First-principles data

AM05 run on RuPd₂NiGe₂ (ruthenium palladium nickel germanide) [P4̄m2], (001) in-plane biaxial strain of +1%, no out-of-plane cell relaxation finished: electronic DOS in a window of about ±0.2 eV centered on the Fermi energy = 0.772 states/eV per atom
HSE06@PBE run on bismuth oxide [P3̄m1], P = 3 GPa finished: calculated band gap = 2.05 eV; vs experiment: Bi2O3 (tetragonal) at ambient pressure: band gap = 2.78 eV
PBEsol+D3(BJ) run on MgGeSe3, sheet finished: electronic DOS in a window of about ±0.2 eV centered on the Fermi energy = 0.409 states/eV per atom
MACE-MPA-0 (machine-learned potential) run on Hg₃STe₂ [I4̄m2] (remark: without LO-TO splitting) finished: highest-frequency Γ mode without LO–TO splitting = 197 cm⁻¹